Relaxed structures from a DFT study of the gas-phase ligand exchange Pt(CH3)2F4 + Al(CH3)3 → Pt(CH3)3F3 + Al(CH3)2F

They can include metastable forms and fragments. Learned potentials proposed many of the starting structures.

The products' complex (1 Al, 5 C, 4 F, 15 H and 1 Pt atoms, singlet), relaxed in ωB97X-D3(BJ):
26
pbc="F F F"
Pt 0.796 -0.185 -0.459
C 2.738 0.105 -1.205
H 2.688 1.012 -1.813
H 3.079 -0.762 -1.779
H 3.365 0.296 -0.33
C 0.617 -0.008 -2.511
H -0.425 -0.328 -2.61
H 0.76 1.057 -2.724
H 1.3 -0.665 -3.052
F 1.248 1.568 0.174
F -0.254 -0.347 1.457
F 0.129 -1.932 -0.992
F -1.219 0.652 -0.633
Al -1.814 0.467 1.06
C -1.904 2.205 1.932
H -2.738 2.817 1.545
H -0.973 2.775 1.774
H -2.056 2.112 3.022
C 2.026 -1.494 0.568
H 2.589 -0.871 1.273
H 2.653 -2.092 -0.096
H 1.251 -2.095 1.054
C -3.24 -0.863 1.082
H -4.17 -0.475 0.633
H -3.49 -1.181 2.109
H -2.954 -1.768 0.518

The reactants' complex (1 Al, 5 C, 4 F, 15 H and 1 Pt atoms, singlet), relaxed in ωB97X-D3(BJ):
26
pbc="F F F"
Pt -0.891 -1.918 0.004
C -2.581 -0.794 -0.349
H -2.279 0.257 -0.341
H -2.708 -1.248 -1.348
H -3.318 -1.098 0.397
C 0.534 -2.238 1.457
H 1.046 -2.988 0.828
H 1.068 -1.294 1.601
H 0.007 -2.64 2.326
F -1.254 -0.762 1.554
F -1.966 -3.28 0.769
F 0.24 -0.544 -0.848
F -0.55 -3.02 -1.469
Al 0.838 1.266 -0.434
C 1.921 1.576 -2.045
H 1.326 1.512 -2.973
H 2.376 2.583 -2.029
H 2.752 0.854 -2.141
C -0.868 2.259 -0.297
H -1.462 2.005 0.599
H -1.516 2.165 -1.188
H -0.641 3.338 -0.212
C 1.817 1.014 1.268
H 2.615 0.25 1.219
H 2.33 1.959 1.522
H 1.164 0.785 2.129
